Calculated properties

| compound | space group | case | theory | result |
|---|---|---|---|---|
| Pb5Se3Te2 | C2/m | (100) surface, 12.9 Å film | HSE06 hybrid DFT | computed smallest direct gap 1.122 eV |
| tetragonal NaLuO2 (sodium lutetium oxide) | I4_1/amd, No. 141 | (001) face, 7.5 Å slab | DFT (PBE) | surface energy 0.82 J/m² |